Simulation summary

- α-cristobalite SiO2(101) with a single-silanol density of 4.9 nm⁻², reaction Mg-O-H* + Sn(NMe2)4 → Mg-O-Sn(NMe2)3* + HNMe2 (next cycle's ligand exchange; following O-H* + MgCp2 → O-Mg(C5H5)* + CpH and then O-Mg(C5H5)* + H2O → O-Mg(OH)* + CpH; the grafted Mg is bonded to two O and one OH of the surface), 1.63 nm² cell: r2SCAN+rVV10 (remark: the reference surface relaxed to a lower form; the starting fragment isn't quite the equation's) outward dipole moment change Δμ per cell after the reaction step, relative to the surface before it, excluding any gas-phase product -0.05 e Å
- Si0.5Ge0.5(100), with OH on each dimer's Si and H on its Ge, on alternate sides of the row, etch step (*Ge)(*GeH)(*Si)Si(OH) + HCl(g) → (*GeH)(*Si)SiCl(OH) + *GeH (HCl breaking the Si-Ge back bond), at the Si that starts bonded to O at 1.66, Si at 2.36, Ge at 2.39 and Ge at 2.47 Å, whose 2.39 Å bond breaks, 1.22 nm² cell: r2SCAN+rVV10 (remark: one random arrangement of the alloy) outward surface dipole change per cell from before to after the step, with any gas-phase product removed -0.11 e Å
- Si(100)-(2×1) with a monolayer of hydrogen (one H on every dimerized Si), reaction Si-H* + GaMe3 → Si-Me* + GaHMe2 (ligand's swap with surface hydrogen), 1.18 nm² cell: r2SCAN+rVV10 change in outward dipole moment per cell from the initial surface to the transition state 0.17 e Å, transition-state Hirshfeld charge of the reacting silicon atom 0.13 e, transition-state Hirshfeld charge of the reacting hydrogen atom -0.09 e, transition-state Hirshfeld charge of the reacting gallium atom 0.35 e, transition-state Hirshfeld charge of the reacting carbon atom -0.20 e, outward dipole moment change Δμ per cell after the reaction step, relative to the surface before it, excluding any gas-phase product 0.11 e Å